Calculated properties

| Compound | Space group | Theory | Remark | Energy of formation [eV/atom] |
|---|---|---|---|---|
| Cs2GeF2Cl4 | I4/mmm | HSE | doubtful: it includes the strain energy of another functional's geometry | -1.96 |
| WRe3S6Te2 | P3m1 | optB86b-vdW | doubtful: it includes the strain energy of another functional's geometry | -0.33 |
| Ti2Sn3S4Se6 | P3m1 | HSE | doubtful: it includes the strain energy of another functional's geometry | -0.72 |
| CaAsH | P2_1/m | HSE | - | -0.76 |
| HgAl2 | Fm-3m | vdW-DF | - | 0.01 |
| Ti2VMoN4 | P-6m2 | OFR2 | - | -1.36 |
| MgSrPdAg | R3m | WC | doubtful: it includes the strain energy of another functional's geometry | -0.45 |
| Mg3ZnO4 | R-3m | GGA-PBEsol | - | -2.43 |
| HfZrS2Te2 | Cm | r2SCAN+D3(BJ)-ATM+SOC | doubtful: it includes the strain energy of another functional's geometry | -1.45 |
| Ag2ZnSiSe4 | Pmn2_1 | GGA-PBEsol | - | -0.34 |
| InGa3AlSb5 | R3m | WC | doubtful: it includes the strain energy of another functional's geometry | -0.10 |
| Al4S4TeSe | Imm2 | GGA-PBEsol | - | -0.92 |
| ZnIn2S2Se2 | P1 | MACE-MPA-0 (machine-learned potential) | - | -0.62 |
| NiSnSb | F-43m | PET-OMat-S (machine-learned potential) | - | -0.11 |
| Cu2Ag3 | C2/m | r2SCAN+D3(BJ)+SOC | doubtful: it includes the strain energy of another functional's geometry | 0.13 |
| Sr3In2As4 | C2/m | r2SCAN+D3(BJ) | - | -1.02 |
| TiNiCuAl | F-43m | r2SCAN+rVV10 | - | -0.51 |
| TiSn2S3Se3 | R3 | LDA | doubtful: it includes the strain energy of another functional's geometry | -0.64 |
| ZrTaSi | Fmmm | HSE | doubtful: it includes the strain energy of another functional's geometry | -0.77 |
| MgHg2ZnTe4 | R3m | MACE-MPA-0 (machine-learned potential) | - | -0.43 |
| Cs2PbF2Cl2 | I4/mmm | r2SCAN+rVV10+SOC | - | -2.37 |
| ZrZnSn2 | P4/mmm | PET-OMat-S (machine-learned potential) | - | -0.19 |
| V3Ge2Sn | P3m1 | GGA-PBEsol | doubtful | 0.39 |
| AuNi7 | Fm-3m | GGA-PBEsol | - | 0.08 |